According to PBEsol+DMFT, trigonal SrFeCr<sub>2</sub>O<sub>8</sub> (No. 164) (+2% uniaxial strain along [11-20], other dimensions held) has a largest long-lived d-shell local moment in the paramagnetic state of 4.595 μB and a max. instantaneous d moment of 4.642 μB.

According to PBEsol+DMFT, B2 NiMn (Pm-3m) has a largest long-lived d-shell local moment in the paramagnetic state of 3.536 μB and a max. instantaneous d moment of 3.686 μB.